Simulation summary

Crystal	Case	Functional	Shortest P-Rh distance from the solute [Å]	Bader charge of the P solute [e]	Voronoi volume of the P solute [Å³]
phosphorus at the Σ5 (001) twist grain boundary in face-centered cubic rhodium	most energetically favourable site, 1 impurity atom per 0.72 nm²	r2SCAN	2.18	0.19	10.3